DFT results

RPBE gives near-interfacial V_O in model 2 of an amorphous SiO₂/InGaZnO₄ bilayer, both layers amorphous (1.8 Å into the amorphous SiO2 from interface 1, total charge 0, reaction: among the atoms of Si-Si + H2S, a step that breaks In-O, In-O, In-O, Zn-O, O-H, Si-S and S-H and forms Ga-O, In-O, In-O, In-O, In-O, In-S, Zn-S, Zn-O, O-H, Si-S and Si-H) (remark: one path at one site in one model; may include a change elsewhere in the stack; not checked against measurements) a final-state energy, EFS, with the bare neutral site and H₂S in the gas phase as the energy zero of -1.29 eV.